First-principles data

1. Zr$_3$O$_3$N$_2$ (Cm, No. 8): r²SCAN stiffness coefficient c$_{44}$ 96.9 GPa, stiffness coefficient c$_{55}$ 80.5 GPa, stiffness coefficient c$_{66}$ 32.9 GPa, stiffness coefficient c$_{15}$ 4.3 GPa, stiffness coefficient c$_{25}$ -0.4 GPa, stiffness coefficient c$_{35}$ -6.0 GPa
2. tetragonal LaFeAsO, temperature: 600 K: r²SCAN frequency at which the normalised accumulated lattice thermal conductivity for 100 nm crystallites reaches 50% 78 cm-1, frequency at which the normalised accumulated lattice thermal conductivity for 100 nm crystallites reaches 90% 356 cm-1
3. PtGe$_2$ (Pnnm, No. 58): PBEsol with spin–orbit coupling SC gap 0.023 meV, London penetration depth λ$_L$ 59 nm, superconducting coherence length 3800 nm, electronic heat capacity coefficient renormalised by electron-phonon coupling 3.1 mJ/(K² mol of formula units), spin-summed Fermi-level DOS 0.32 per eV per atom, plasma frequency ω$_p$ 3.9 eV
4. Dy$_3$BeCrS$_7$ (P6$_3$, No. 173), temperature: 600 K: r²SCAN median MFP of heat-carrying phonons 20 nm, median velocity of the phonons responsible for heat conduction 2.4 km s⁻¹, median relaxation time of heat-carrying phonons 6.2 ps
5. Cs$_3$Mg$_2$Cl$_7$ (I4/mmm, No. 139): r²SCAN+rVV10 nearest-neighbour Mg–Cl distance 2.48 Å, nearest-neighbour Cs–Cl distance 3.47 Å
6. MnCo$_2$Ga$_3$ (P4/mmm, No. 123): r²SCAN mean vibrational wavenumber of the Mn sublattice 173 cm-1, mean vibrational wavenumber of the Co sublattice 192 cm-1, mean vibrational wavenumber of the Ga sublattice 180 cm-1
7. Ni5Al3 (Cmmm): r²SCAN electron–phonon coupling constant λ 0.19, share of the total EPC constant due to the three lowest-frequency phonon branches 28 %, superconducting T$_c$ 0.00 K, superconducting critical temperature T$_c$ (anisotropic calculation) 0.00 K, electronic heat capacity coefficient renormalised by electron-phonon coupling 11 mJ/(K² mol of formula units), spin-summed Fermi-level DOS 0.47 per eV per atom
8. La3BiO7 (Cmcm), holes: HSE06 with spin–orbit coupling (PF/τ)_max (300 K) 8.4 ×10¹⁰ W/(m K² s), (PF/τ)_max (600 K) 16 ×10¹⁰ W/(m K² s), (PF/τ)_max (900 K) 19 ×10¹⁰ W/(m K² s)
9. CdO (P6$_3$mc, No. 186): HSE06 with spin–orbit coupling intrinsic carrier density at 600 K 1.9e+15 per cm³, intrinsic carrier density at 900 K 1.1e+17 per cm³
10. Y6Mg5In (Cmmm): r²SCAN plasma frequency ω$_p$ 3.1 eV, r.m.s. band velocity at the Fermi level 0.31 ×10⁶ m/s, logarithmic average phonon frequency ω$_{log}$ 14 meV, Allen–Dynes root-mean-square phonon frequency ω$_2$ 17 meV, product λ⟨ω²⟩ of electron-phonon coupling strength and mean-square phonon energy 110 meV², phonon energy at which the cumulative electron-phonon coupling λ(ω) reaches half its total 13 meV
11. CrSnO$_2$ (P6$_3$/mmc, No. 194), temperature: 300 K: r²SCAN+U median group velocity of heat-carrying phonons along the direction of highest thermal conductivity 3.5 km s⁻¹, κ-weighted median phonon lifetime for transport along the most conductive direction 6.6 ps
12. Zn2Si2As3P (C2): r²SCAN with spin–orbit coupling intrinsic S(900 K) along the σ$_{max}$ axis -2 μV K⁻¹, intrinsic thermopower along the second most conductive direction at 900 K -107 μV K⁻¹, undoped Seebeck coefficient along the third-best conducting direction at 900 K -82 μV K⁻¹